First-principles data

Task: estimate the optB88-vdW result for TaVO5 [P21/m] (+1.2% shear strain between [100] and [010]) (remark: doubtful: the cell may not be fully relaxed).
Answer: average electron effective mass 1.61 m_e

Q: What does PET-OMat-S (machine-learned potential) give for galena (PbS) [Fm-3m] (-1.5% uniaxial strain along [001])?
A: The strain energy E_s is 2.461 meV atom⁻¹ and the applied uniaxial stress (σ > 0 for tension) is -1.995 GPa.